ordered MgS₀.₅Se₀.₅ [P3m1, no. 156] by PET-OMAD-S (machine-learned potential) → volume 24.3 Å³ per atom
indium sodium selenide InNa₃Se₂ [Pmmm, no. 47] by PBEsol → volume 30.9 Å³ per atom
Al4Se3S [P3m1] by revPBE+D3(BJ) → volume 23.0 Å³ per atom
D022 titanium trialuminide by PW91 → volume 16.0 Å³ per atom